Mg2MnTi3S8 [R-3m] was studied in r2SCAN, where its electric field gradient (EFG) Vzz at magnesium nuclei equals 0.00 ×10²¹ V/m², its electric field gradient (EFG) Vzz at manganese nuclei equals -1.32 ×10²¹ V/m², its Mn-site field-gradient asymmetry parameter equals 0.00, its magnitude of CQ(Mn) equals 10.6 MHz, its highest NQR transition frequency for Mn equals 3.17 MHz and its electric field gradient (EFG) Vzz at titanium nuclei equals -1.78 ×10²¹ V/m².
Within r2SCAN+rVV10, cubic Cl6 Cs2 K1 Ru1 [Fm-3m] is found to have an electric field gradient (EFG) Vzz at chlorine nuclei of 14.6 ×10²¹ V/m², a Cl-site field-gradient asymmetry parameter of 0.18, a magnitude of CQ(Cl) of 28.9 MHz and a highest NQR transition frequency for Cl of 14.5 MHz.